| Compound | Space group | Case | experimental value | Method | Remark | Largest spin moment on one atom [μB] |
|---|---|---|---|---|---|---|
| Ni12Ge2AlSi | I4/mmm | - | - | LDA | - | 0.000 |
| MnPS3 | C2/m | sheet, 1 layer | - | rev-vdW-DF2 | not the ground state | 4.277 |
| manganese sulfide (MnS) | R-3m | - | MnS (α, Fm-3m): ordered moment = 5 μB (for Mn, low temperature, neutron diffraction) | LDA (VWN) | - | 4.082 |
| Cd3CoSe2S2 | Amm2 | - | - | optB88-vdW | - | 2.424 |
| K2Na4MnCl8 | I4/mmm | - | - | HSE06 | - | 4.484 |
| nickel bromide (NiBr2) | R-3m | nanosheet, 4 layers thick | - | PBE+D3(BJ) | - | 1.369 |
| (001) CeFeNiSi surface | Cmcm | 4.0 Å thick film | - | PBE | - | 0.564 |
| ordered Cd0.5Hg0.5Te | R3m | V_Hg⁰ defect, calculated in a cell of 28 atoms | - | HSE06 | - | 0.166 |
| WMoS3Se | P3m1 | Sb substituting for Mo, 1 in 4 | - | HSEsol | - | 0.253 |
| GdVO4 | I41/amd | (110) surface, 7.7 Å film | - | PBE | - | 6.775 |
| (11-20) O3-type sodium chromium disulfide surface | R-3m | 5.3 Å thick film | - | PBEsol | - | 2.632 |
| NiSb2O4 | P4_2/mbc | - | - | PBEsol | not the ground state | 1.528 |